DFT results

Calculations on atomic tantalum adsorbed on Si-terminated TaSi₂(101̄2) with rev-vdW-DF2 yield a shortest Ta–Si bond length between adsorbate and surface of 2.44 angstrom and a nearest-neighbor distance from adsorbate Ta to surface Ta of 3.00 angstrom.